## zinc-blende GaAs (space group F-43m), Zn on Ga's site next to interstitial H, charge 0, C3v symmetry, atom: the defect's H, with 1 As and 1 Zn as neighbours
r²SCAN results
As-H-Zn angle: 179 degrees